* amorphous oxide with a metal composition of In:Ga:Zn = 1:1:2, O atom (neighbours Zn at 2.03 Å (which has 4 O), In at 2.11 Å (6 O), Ga at 2.15 Å (5 O), In at 2.31 Å (4 O), Zn at 2.45 Å (5 O); 3.26 Å from the defect) at an O vacancy holding one H (charge -1; as H on metal; the missing O was bonded to 1 In, 1 Ga and 2 Zn; nearest metals In at 2.0 Å, Zn at 2.0 Å, Zn at 2.1 Å, Ga at 2.2 Å and Zn at 3.4 Å): r2SCAN (remark: not checked against measurements; a learned potential made the glass; metals trap two of the electrons, and in HSE06 such forms are almost never as stable as charge +1; without the cell's charged background, about 0.2 eV higher per unit of positive charge; with the core hole its sign may differ) initial-state contribution to the O 1s binding energy shift from the average over O atoms in the defect-free film -0.55 eV, O 1s binding energy shift without final-state effects, relative to the same atom in the absence of the defect -0.70 eV